Calculated properties

formula	space group	system	functional	index of refraction at 589 nm (excitons included)
Ba2La2O5	P4/mmm	-	HSE06+BSE	2.095
beryllium zinc selenide (BeZn3Se4)	#215	-1.5% [001] uniaxial strain	HSE06+BSE	2.839
yttrium gallium oxide (YGaO3)	#161	-	HSE06+BSE	2.134
monoclinic YHO2	-	-	HSE06+BSE	1.969